Formula & Space group & Case & Functional & Remark & Electron affinity χ [eV] & experiment \\
\hline
trigonal HgSiN2(11-20) & P3m1 & film 9.4 angstroms in thickness & DFT-r2SCAN & doubtful: the cells may differ in a second way, such as a distortion that only some of them made, so their differences needn't come from the stated change & 4.60 & - \\
trigonal SnGeSi4(11-20) & P3m1 & H-terminated 4.0 Å slab & SCAN & - & 2.96 & - \\
zinc-blende InP & F-43m & (110) surface, 16.7 Å film & HSE06@PBE & - & 3.91 & electron affinity = 4.38 eV (single crystal, (110) face, photoelectric threshold minus gap) \\
TlSe-type InTlTe2(1 0 1) & I4/mcm & film 5.4 angstroms in thickness & DFT-PBEsol & doubtful: the cells may differ in a second way, such as a distortion that only some of them made, so their differences needn't come from the stated change & 3.70 & - \\
rutile HfO2(0 0 1) & - & film 4.9 angstroms in thickness & DFT-PBE & - & 2.23 & HfO2 (phase not stated): electron affinity = 2.5 eV \\
trigonal YCuOTe(11-20) & P3m1 & film 8.0 angstroms in thickness & PBE+U & - & 2.54 & - \\
GeSi3 & Pmn21 & (010) surface, 7.8 Å film, hydrogen-capped & DFT-PBEsol & - & 3.63 & - \\
Al4PAs2Sb & - & thin film exposing the (11-20) face, roughly 8 angstroms thick, using the ordered phase's crystallographic axes, outermost antimony atoms replaced by nitrogen & PBE0@PBE & - & 3.40 & - \\